DFT results

DyCuAl (space group P-62m), (10-10) surface, t_film = 6.0 Å by PET-OMat-S (machine-learned potential) => surface energy γ 1.29 J m-2
Sc3RuPt2 (space group P-3m1), (10-10) surface, 15.8 Å film by r2SCAN+SOC (remark: doubtful: it includes the strain energy of another functional's geometry) => surface energy γ 1.69 J m-2
TiHf2NbO8 (space group Cmmm), (010) surface, t_film = 10.2 Å by optB88-vdW (remark: doubtful: it includes the strain energy of another functional's geometry) => surface energy γ 1.06 J m-2
Ag5Zn2Ga4 (space group C2/m), (110) surface, 9.0 Å film by SevenNet-l3i5 (machine-learned potential) => surface energy γ 0.50 J m-2